Simulation summary

HfZrMo4N6 in P3m1, under biaxial strain of +1.6% in the (0001) plane, other dimensions fixed by DFT-PBE -> average nearest-neighbor distance 2.227 Å, shortest Mo–X distance (X in the first shell) 2.202 Å, largest Mo–ligand distance in the first coordination shell 2.239 Å
AuPd4 in R-3m, constrained to the AuAg4 lattice by DFT-PBEsol -> average nearest-neighbor distance 2.833 Å, mean distance d_avg of the 12 nearest atoms from the Pd site 2.860 Å
RuFe4 in Fmmm, shear strain of +1.8% between the [001] and [100] directions by DFT-PBEsol -> average nearest-neighbor distance 2.399 Å, shortest Fe–X distance (X in the first shell) 2.374 Å, largest Fe–ligand distance in the first coordination shell 2.950 Å
GaNbC2 in P63mc, under biaxial strain of +3% in the (11-20) plane, other dimensions fixed by DFT-PBEsol -> average nearest-neighbor distance 2.046 Å, shortest Ga–X distance (X in the first shell) 2.100 Å, largest Ga–ligand distance in the first coordination shell 2.176 Å
Mo2S3Te, ultrathin sheet, ε_biax = +3% in plane by DFT-r2SCAN -> average nearest-neighbor distance 2.474 Å, thickness d from the bottommost to the topmost atom 3.904 Å, shortest Mo–X distance (X in the first shell) 2.414 Å, largest Mo–ligand distance in the first coordination shell 2.747 Å
VMoSe4 in P21/m, constrained to the WMoSe4 lattice by PBE+D3(BJ) -> average nearest-neighbor distance 2.505 Å, mean distance d_avg of the 8 nearest atoms from the V site 2.664 Å
InGaTe2, ultrathin sheet by DFT (LDA) -> average nearest-neighbor distance 2.641 Å, thickness d from the bottommost to the topmost atom 5.226 Å, lattice constant a 4.106 Å, mean distance d_avg of the 3 nearest atoms from the Te site 2.721 Å
MgSbF5 in P21/c, under biaxial strain of +1.6% in the (010) plane, other dimensions fixed by DFT-PBE -> average nearest-neighbor distance 2.013 Å, shortest Sb–X distance (X in the first shell) 2.023 Å, largest Sb–ligand distance in the first coordination shell 2.351 Å